DFT results

one Pb atom on free-standing monolayer 1H-TaS2 with O in place of one S of the upper face was studied in r2SCAN+rVV10 on rev-vdW-DF2 geometries (remark: this method missed its lab check; noisy, as this method makes the sheet falsely magnetic), where its E_sheet + E_free atom − E_sheet+atom at the most stable site equals 3.64 eV, its energy at the top of the pass-through barrier, relative to the atom far from the sheet equals 1.55 eV, its energy at the most stable site relative to an adatom on the pristine sheet equals -0.23 eV and its energy relative to an adatom on the pristine sheet at the transition state for passing through equals 4.96 eV.
Titanium replacing lanthanum (Ti_La) in hexagonal lanthanum oxide (charge 0, spin 1/2, about Cs symmetry, nucleus: Ti with 4 O at 1.91 to 2.03 Å, part of the defect and with the most spin) was studied in r2SCAN on HSE06 geometries, where its net spin within the atom's Voronoi cell equals 0.866 electrons.
Within HSE06 (partly with r2SCAN force constants) + T-matrix and Boltzmann transport, nitrogen replacing oxygen (N_O) in wurtzite zinc oxide (uncharged, spin moment 1 μB per defect, 1e20 defects per cm³) (remark: the same calculation in r2SCAN missed its lab check; leaves out scattering by the defect's spin or reorientation; the change in the bonds probably reaches beyond the atoms calculated; the longest shear waves are probably too slow) is found to have a mode-averaged phonon-defect scattering rate at ν = 0.5 THz of 0.34 ns⁻¹ and a mode-averaged phonon-defect scattering rate at ν = 1 THz of 3.5 ns⁻¹.
Ir(acac)(CO)2(ads) → Ir(CH3C(O)CC(CH3)O)(CO)2(ads) + H(ads) on Ir(211) at a preadsorbed B coverage of 2.2 nm⁻² (1.82 nm² cell, acac: acetylacetonate) was studied in rev-vdW-DF2, where its stretched C-H bond length in the TS geometry (bond breaking) equals 1.50 angstrom, its ν_imag of the transition state (magnitude, slab frozen) equals 859 cm⁻¹, its transition-state net Bader charge of the adsorbate equals -0.29 e and its zero-point energy contribution to the forward activation barrier equals -0.17 eV.
the gas-phase reaction CH2CNCCH → CH2CN + CHC was studied in a collision-limit estimate on ωB97M-V//PBE0-D3(BJ) with Lindemann falloff (remark: not checked against measurements; unsure, as CCSD(T) disagrees), where its log10 of the upper-bound rate coefficient in s⁻¹ (300 °C, 100 Pa N2 buffer gas) equals -15.4.
Within TASK, interstitial H near the interface of pseudomorphic Si on Si0.75Ge0.25(001) (depth 4.1 Å in Si0.75Ge0.25 (interface 1), 2-fold Si coordination for q = +1, 1-fold for q = -1) (remark: one site in one model; shallow levels aren't counted) is found to have a stable defect charge at EF − EV = 0, with EV that of Si0.75Ge0.25 of 1 e and a thermodynamically stable charge state at EF = E_CBM in Si0.75Ge0.25 of -1 e.
gaseous Cr(CO)5(NH3)⁻ (doublet, in loosely held pieces, anion of: amminepentacarbonylchromium) was studied in ωB97X-D3(BJ), where its Cr partial atomic charge (Hirshfeld) equals 0.14 e and its Hirshfeld spin population ρ_spin(Cr) equals 0.29.
Within r2SCAN, a Zn atom (bonded to 4 O; 3.16 Å from the defect) at interstitial H (charge -1; as a hydroxyl; nearest metals Ga at 2.3 Å, Zn at 2.4 Å, Ga at 2.6 Å, Ga at 3.1 Å and Zn at 3.2 Å) in amorphous oxide of Ga and Zn in the atomic ratio 5:1 (remark: such values missed their lab check; a learned potential made the glass; metals trap two of the electrons) is found to have an electric quadrupole interaction constant C_Q(⁶⁷Zn) of 21.4 MHz and an electric-field-gradient (EFG) asymmetry η of 0.54.